Br in place of one Ru atom 2.1 Å below the Al/Ru-terminated RuAl(110) surface by rev-vdW-DF2 (remark: this method missed its lab check on pure metals) -> ΔE for host + HBr(g) → host with Br replacing one Ru + ½ H2(g) + Ru(s) 2.84 eV, segregation energy E_seg with respect to the same type of site at a depth of 4.2 Å (negative if this site is favoured) -0.52 eV